{"compound": "MgY₂GeN₄", "space_group": "I4̄2m", "method": "DFT (r2SCAN)", "volumetric mass density [g/cc]": 4.574, "mean NN distance [Å]": 2.025, "cell parameter a [Å]": 5.057, "c [Å]": 9.389, "⟨d⟩ from the Y site to its 4 NNs [Å]": 2.236}